DFT results

first transition state in the aqueous cleavage of the Si-N bond of Si(OPO(OH)2)(OH)2-NHSiH3 (a cluster model of nitride in phosphoric acid) by OH⁻ with N(CH3)4⁺, 3 further explicit waters, etchant at 1 mol/L, its parts already together, associative path; at this point: Si-O forms and H transfer by B3LYP-D4/C-PCM -> internuclear distance of the scissile Si–N bond to the leaving group 1.853 angstrom, imaginary frequency magnitude 118 cm⁻¹, silicon–oxygen separation along the forming bond 2.418 angstrom, ∠(incoming group···central atom–leaving group) 177 deg
the third transition state in the aqueous cleavage of the Si-N bond of SiF3-NHSiF3 (a cluster model of silicon nitride) by water, 3 further explicit waters, in pure water, associative path; at this point: 2 H transfers by B3LYP-D4/C-PCM -> internuclear distance of the scissile Si–N bond to the leaving group 1.851 angstrom, imaginary frequency magnitude 737 cm⁻¹
sixth intermediate in the aqueous cleavage of the Si-N bond of Si(NH2)2(OH)-N(SiH3)2 (a cluster model of silicon nitride) by HF with H3PO4, 3 further explicit waters, etchant at 1 mol/L, its parts already together, associative path; at this point: adduct by B3LYP-D4/C-PCM -> internuclear distance of the scissile Si–N bond to the leaving group 2.009 angstrom, new Si–F bond length 1.708 angstrom, angle between the newly bound group and the leaving group at the reaction center 88 deg
the fourth transition state in the aqueous cleavage of the Si-N bond of SiF3-N(SiH3)2 (a cluster model of silicon nitride) by water, 2 further explicit waters, in pure water, associative path; at this point: 2 H transfers by B3LYP-D4/C-PCM -> internuclear distance of the scissile Si–N bond to the leaving group 1.816 angstrom, imaginary frequency magnitude 1006 cm⁻¹
second reaction intermediate of Si–N bond cleavage by H2O, assisted by NH3, in the Si(NHSiH3)2(NH2)-NH2 cluster model of silicon nitride in water, 3 further explicit waters, etchant at 1 mol/L, associative path; at this point: adduct by B3LYP-D4/C-PCM -> internuclear distance of the scissile Si–N bond to the leaving group 2.134 angstrom, new Si–O bond length 1.679 angstrom, angle between the newly bound group and the leaving group at the reaction center 86 deg
fourth transition state (TS4) of water attack, assisted by H3PO4, on the Si-N bond of the silicon nitride model cluster SiF3-NHSi(NH2)3 in aqueous solution, 3 further explicit waters, etchant at 1 mol/L, associative path; at this point: Si-N breaks by B3LYP-D4/C-PCM -> internuclear distance of the scissile Si–N bond to the leaving group 2.353 angstrom, imaginary frequency magnitude 125 cm⁻¹
second transition state in the aqueous cleavage of the Si-N bond of Si(SiH3)3-NHSiH3 (a cluster model of silicon-rich nitride) by F⁻, 3 further explicit waters, etchant at 1 mol/L, associative path; at this point: H transfer by B3LYP-D4/C-PCM -> internuclear distance of the scissile Si–N bond to the leaving group 2.005 angstrom, imaginary frequency magnitude 926 cm⁻¹
the second transition state in the aqueous cleavage of the Si-N bond of Si(OH)3-N(SiH3)2 (a cluster model of silicon nitride) by water (helped by acetic acid), 3 further explicit waters, etchant at 1 mol/L, associative path; at this point: Si-N breaks and H transfer by B3LYP-D4/C-PCM -> internuclear distance of the scissile Si–N bond to the leaving group 2.061 angstrom, imaginary frequency magnitude 680 cm⁻¹
first intermediate in solution-phase (aqueous) Si-N bond cleavage of Si(NH2)2(OH)-NH2, a Si₃N₄ cluster model, by H3PO4 together with H3O⁺, 3 further explicit waters, etchant at 1 mol/L, its parts already together, associative path; at this point: adduct by B3LYP-D4/C-PCM -> internuclear distance of the scissile Si–N bond to the leaving group 1.949 angstrom
the second transition state in the aqueous cleavage of the Si-N bond of Si(OH)2F-NHSiH3 (a cluster model of silicon nitride) by HF2⁻ with NH4⁺, 3 further explicit waters, etchant at 1 mol/L, its parts already together, associative path; at this point: H transfer by B3LYP-D4/C-PCM -> internuclear distance of the scissile Si–N bond to the leaving group 1.809 angstrom, imaginary frequency magnitude 964 cm⁻¹
first activated complex formed as H3PO4 splits the silicon–nitrogen bond of SiF3-N(CH3)SiH3 (a cluster mimicking SiCN) in aqueous solution, 3 further explicit waters, etchant at 1 mol/L, associative path; at this point: Si-O forms by B3LYP-D4/C-PCM -> internuclear distance of the scissile Si–N bond to the leaving group 1.687 angstrom, imaginary frequency magnitude 111 cm⁻¹, silicon–oxygen separation along the forming bond 2.352 angstrom, ∠(incoming group···central atom–leaving group) 81 deg
sixth transition state in the aqueous cleavage of the Si-N bond of Si(OSiH3)2(NH2)-NHSiH3 (a cluster model of silicon oxynitride) by HF with H3PO4, 3 further explicit waters, etchant at 1 mol/L, its parts already together, associative path; at this point: H transfer by B3LYP-D4/C-PCM -> internuclear distance of the scissile Si–N bond to the leaving group 1.964 angstrom, imaginary frequency magnitude 541 cm⁻¹
third transition structure along the Si–N scission pathway for the aqueous reaction of HF with silicon nitride modeled as a Si(NH2)2(OH)-NHSiH3 cluster, 4 further explicit waters, etchant at 1 mol/L, associative path; at this point: 2 H transfers by B3LYP-D4/C-PCM -> internuclear distance of the scissile Si–N bond to the leaving group 1.962 angstrom, imaginary frequency magnitude 804 cm⁻¹
the first intermediate in the aqueous cleavage of the Si-N bond of Si(NH2)F2-N(SiH3)2 (a cluster model of silicon nitride) by H2PO4⁻, 3 further explicit waters, etchant at 1 mol/L, associative path; at this point: adduct by B3LYP-D4/C-PCM -> internuclear distance of the scissile Si–N bond to the leaving group 1.751 angstrom, new Si–O bond length 1.706 angstrom, angle between the newly bound group and the leaving group at the reaction center 116 deg
the first intermediate in the aqueous cleavage of the Si-N bond of Si(OH)F2-NHSiH3 (a cluster model of silicon nitride) by H2F3⁻, 3 further explicit waters, etchant at 1 mol/L, associative path; at this point: adduct by B3LYP-D4/C-PCM -> internuclear distance of the scissile Si–N bond to the leaving group 1.719 angstrom
the second transition state in the aqueous cleavage of the Si-N bond of SiF3-NHSiH3 (a cluster model of silicon nitride) by H3PO4, no further explicit waters, etchant at 1 mol/L, associative path; at this point: H transfer by B3LYP-D4/C-PCM -> internuclear distance of the scissile Si–N bond to the leaving group 1.774 angstrom, imaginary frequency magnitude 549 cm⁻¹
intermediate no. 3 in the aqueous H3PO4 reaction that cleaves the Si-N bond of SiF3-NHSi(OH)3, a silicon-nitride cluster model, 3 further explicit waters, etchant at 1 mol/L, associative path; at this point: adduct by B3LYP-D4/C-PCM -> internuclear distance of the scissile Si–N bond to the leaving group 1.944 angstrom
first intermediate in solution-phase (aqueous) Si-N bond cleavage of Si(NH2)F2-N(SiH3)2, a Si₃N₄ cluster model, by H3PO4 together with H3O⁺, 3 further explicit waters, etchant at 1 mol/L, its parts already together, associative path; at this point: adduct by B3LYP-D4/C-PCM -> internuclear distance of the scissile Si–N bond to the leaving group 1.720 angstrom, new Si–O bond length 1.798 angstrom, angle between the newly bound group and the leaving group at the reaction center 92 deg
intermediate in the aqueous cleavage of the Si-N bond of Si(CH3)(NH2)2-NHSiH3 (a cluster model of SiCN) by OH⁻ with N(CH3)4⁺, 3 further explicit waters, etchant at 1 mol/L, its parts already together, associative path; at this point: adduct by B3LYP-D4/C-PCM -> internuclear distance of the scissile Si–N bond to the leaving group 1.768 angstrom, new Si–O bond length 1.873 angstrom, angle between the newly bound group and the leaving group at the reaction center 84 deg
first intermediate in the aqueous cleavage of the Si-N bond of Si(NH2)(OH)2-NHSiH3 (a cluster model of silicon nitride) by two HF, 3 further explicit waters, etchant at 1 mol/L, its parts already together, associative path; at this point: adduct by B3LYP-D4/C-PCM -> internuclear distance of the scissile Si–N bond to the leaving group 1.726 angstrom, new Si–F bond length 1.739 angstrom, angle between the newly bound group and the leaving group at the reaction center 90 deg
second transition state in the aqueous cleavage of the Si-N bond of Si(NH2)(OH)2-NHSiH3 (a silicon nitride cluster model) by HF with H3PO4, 3 further explicit waters, etchant at 1 mol/L, its parts already together, associative path; at this point: H transfer by B3LYP-D4/C-PCM -> internuclear distance of the scissile Si–N bond to the leaving group 1.803 angstrom, imaginary frequency magnitude 866 cm⁻¹
second transition state in the aqueous cleavage of the Si-N bond of SiH(OH)2-NHSiH3 (a cluster model of silicon nitride) by HO2⁻ (keeping its O-O bond), 3 further explicit waters, etchant at 1 mol/L, associative path; at this point: H transfer by B3LYP-D4/C-PCM -> internuclear distance of the scissile Si–N bond to the leaving group 1.898 angstrom, imaginary frequency magnitude 983 cm⁻¹
solute SiF3-NHSi(CH3)3 in liquid H2O, reactant state, dash marks the bond to be attacked by B3LYP-D4/C-PCM -> internuclear distance of the scissile Si–N bond to the leaving group 1.658 angstrom
gas-phase reaction Ru(cyclo[CHCHCHCHN])(EtCp) + Si(OH)3(Si(OH)3) → Ru(Si(OH)3)(EtCp) + Si(OH)3(cyclo[NCHCHCHCH]), second reactant: a molecular model of an oxygen vacancy, which is an Si-Si bond; surface modeled: silica by ωB97X-D3(BJ) -> length of the new silicon–nitrogen bond in the second reaction product 1.74 angstrom, Mayer bond order of the new Si-N bond in the second product 1.01, net charge on Si in the second product from Hirshfeld population analysis 0.57 e
SiF3-NHSi(NH2)3 Si3N4 model cluster at the second transition state of aqueous H3O⁺ hydrolysis of its Si-N bond, 3 further explicit waters, etchant at 1 mol/L, associative path; at this point: H transfer by B3LYP-D4/C-PCM -> internuclear distance of the scissile Si–N bond to the leaving group 1.734 angstrom, imaginary frequency magnitude 493 cm⁻¹
third transition state in the aqueous cleavage of the Si-N bond of SiF2-NH in the ring SiF2NH(SiH2NH)3 (a cluster model of silicon nitride) by water, 3 further explicit waters, in pure water, associative path; at this point: H transfer by B3LYP-D4/C-PCM -> internuclear distance of the scissile Si–N bond to the leaving group 1.794 angstrom, imaginary frequency magnitude 606 cm⁻¹
intermediate in the aqueous cleavage of the Si-N bond of SiH3-NHSiH3 (a cluster model of hydrogen-rich nitride or polysilazane) by H3PO4, 3 further explicit waters, etchant at 1 mol/L, associative path; at this point: adduct by B3LYP-D4/C-PCM -> internuclear distance of the scissile Si–N bond to the leaving group 2.175 angstrom, new Si–O bond length 1.809 angstrom, angle between the newly bound group and the leaving group at the reaction center 177 deg
the first transition state in the aqueous cleavage of the Si-N bond of Si(OSiH3)(NH2)2-NHSiH3 (a cluster model of silicon oxynitride) by H2F3⁻, 3 further explicit waters, etchant at 1 mol/L, associative path; at this point: Si-F forms by B3LYP-D4/C-PCM -> internuclear distance of the scissile Si–N bond to the leaving group 1.700 angstrom, imaginary frequency magnitude 108 cm⁻¹, silicon–fluorine separation along the forming bond 2.383 angstrom, ∠(incoming group···central atom–leaving group) 82 deg
fourth intermediate in the aqueous cleavage of the Si-N bond of SiF2-NH in the ring SiF2NH(SiH2NH)2 (a cluster model of silicon nitride) by water (helped by H3PO4), 3 further explicit waters, etchant at 1 mol/L, associative path; at this point: adduct by B3LYP-D4/C-PCM -> internuclear distance of the scissile Si–N bond to the leaving group 1.960 angstrom
the first transition state in the aqueous cleavage of the Si-N bond of Si(NH2)2(OH)-N(SiH3)2 (a cluster model of silicon nitride) by F⁻ with NH4⁺, 3 further explicit waters, etchant at 1 mol/L, its parts already together, associative path; at this point: Si-F forms by B3LYP-D4/C-PCM -> internuclear distance of the scissile Si–N bond to the leaving group 1.714 angstrom, imaginary frequency magnitude 91 cm⁻¹, silicon–fluorine separation along the forming bond 2.415 angstrom, ∠(incoming group···central atom–leaving group) 79 deg
the fourth transition state in the aqueous cleavage of the Si-N bond of Si(NH2)2(OH)-N(SiH3)2 (a cluster model of silicon nitride) by HF with H3PO4, 3 further explicit waters, etchant at 1 mol/L, its parts already together, associative path; at this point: Si-O breaks by B3LYP-D4/C-PCM -> internuclear distance of the scissile Si–N bond to the leaving group 1.731 angstrom, imaginary frequency magnitude 40 cm⁻¹
third transition state in the aqueous cleavage of the Si-N bond of Si(NH2)(OH)2-NHSiH3 (a cluster model of silicon nitride) by H3PO4 with H3O⁺, 3 further explicit waters, etchant at 1 mol/L, its parts already together, associative path; at this point: Si-N breaks by B3LYP-D4/C-PCM -> internuclear distance of the scissile Si–N bond to the leaving group 2.959 angstrom, imaginary frequency magnitude 58 cm⁻¹